amorphous SnO2; TASK (remark: a learned potential made the glass; not checked against measurements); mean effective mass of electrons: 0.275 m₀